First-principles data

Within r2SCAN with HSE06 band edges + a polaron self-interaction correction, yttrium incorporated on the silicon sublattice in Si2CN4 [Aea2] (remark: such peaks were too low in GaN; this method missed its lab check on levels) is found to have an E_em (radiative e⁻ capture, initial charge 0) of 3.68 eV. Within DFT-r2SCAN, an In atom (bonded to 5 O; 2.59 Å from the defect) at interstitial H (charge -1; as a hydroxyl; nearest metals Zn at 2.5 Å, In at 2.6 Å, In at 2.8 Å, Zn at 2.8 Å and In at 3.5 Å) in amorphous In-Zn oxide (In:Zn = 1:1) (remark: not checked against measurements; a learned potential made the glass; it may ionize in a larger cell; metals trap two of the electrons, and in HSE06 such forms are almost never as stable as charge +1; includes a lasting rearrangement of the glass; without the cell's charged background, about 0.2 eV higher per unit of positive charge; with the core hole its sign may differ) is found to have an initial-state In 1s core-level binding energy shift relative to the In average in the defect-free film of 0.22 eV and a ΔE_B(In 1s, initial state) with respect to the same site in the defect-free cell of 0.32 eV.